First-principles data

compound, space group, system, theory, remark, result
CH3C(CH)OH(ads) → CH2C(CH)OH(ads) + H(ads) on the Ru(10-15) surface, -, -, optB88-vdW//rev-vdW-DF2, the same calculation in rev-vdW-DF2 missed its lab check, activation energy (Ea) relative to the adsorbed reactant state 0.73 eV
clean Al(111), -, "C atom (in CO; bonded to O, and to Al of the surface) of the adsorbed product of the step Mo(CO)6 → Mo(CO)5* + CO*, θ = 0.91 nm⁻²", r2SCAN on r2SCAN+rVV10 geometries, the product may have lower forms, "Q_Bader of C (ground state) 0.66 e; Bader charge on core-ionised C, counting the hole's positive charge 0.00 e; Bader electron gain ΔN of the adsorbate in response to core ionization (overestimates the transferred charge) 1.11"
gaseous Rh(OAc), -, name: (acetato)rhodium, ωB97X-D3(BJ), -, Rh(center)–O(ligand) distance 2.207 angstrom; oxygen–rhodium–oxygen angle 60 °
molybdenum, Im-3m, "oxygen atoms inserted at random interstitial positions, 6.0 defects per 100 lattice sites", r2SCAN on PBEsol geometries, not fully relaxed, density of states at the Fermi level 0.60 states/(eV atom)
α-aluminum(III) oxide, -, "Al-site Fe (Fe_Al), charge state 0, 5 unpaired spins, isotropic average", r2SCAN + T-matrix and Boltzmann transport, this method missed its lab check; leaves out scattering by the defect's spin or reorientation, defect concentration at which κ_latt(300 K) is 10% below its defect-free value 7.4e+19 cm⁻³
gas-phase dissociative electron attachment e⁻ + RhCp(CO)(SMe2) → Rh(CO)(SMe2)⁻ + Cp, -, -, ωB97M-V//ωB97X-D3(BJ), not checked against measurements, thermodynamic energy threshold E_thr at 0 K 2.62 eV
electron-attachment-induced fragmentation of vapor-phase OsOF3 into OsOF2⁻ and neutral F, -, -, B2GP-PLYP-D3(BJ)//ωB97X-D3(BJ), not checked against measurements, thermodynamic energy threshold E_thr at 0 K 1.29 eV
CoPdP, P4/nmm, r2SCAN-optimized geometry, r2SCAN with spin–orbit coupling + Boltzmann transport with a constant mean free path, not checked against measurements, "transverse Lorentz-force magnetoresistance Δρ/ρ (mean over three axes, B × MFP = 100 T nm) 2.2 %; transverse Lorentz-force magnetoresistance Δρ/ρ (mean over three axes, B × MFP = 1000 T nm) 77 %; orbital Δρ∥/ρ0 averaged over three axes at Bℓ = 100 T·nm 1.5 %; orbital Δρ∥/ρ0 averaged over three axes at Bℓ = 1000 T·nm 42 %"